When LaSi<sub>2</sub>Zn<sub>3</sub> in C2/m is calculated with r2SCAN, the shear modulus G is 26.9 GPa, the E is 72.5 GPa, the Poisson's ratio (μ) is 0.35, the crystal density is 5.87 g/cm3, the B is 77.2 GPa and the Ranganathan–Ostoja-Starzewski anisotropy index is 0.96.